Compound & Case & Functional & Pt–sulfuryl O bond length [Å] & Minimum Pt–OH bond distance [Å] & Maximum Pt–O bond length to a hydroxide ligand [Å] & Shortest Pt–O(aqua) bond length [Å] & Longest Pt–OH2 bond length [Å] \\
\hline
[Pt(SO₄)(OH)₂(H₂O)₃](aq) & octahedral, singlet, ligand bound by 1 sulfuryl O; ligand, in any protonation state: sulfate & B3LYP-D4/C-PCM with no outer waters & 2.004 & 1.957 & 1.962 & 2.056 & 2.099 \\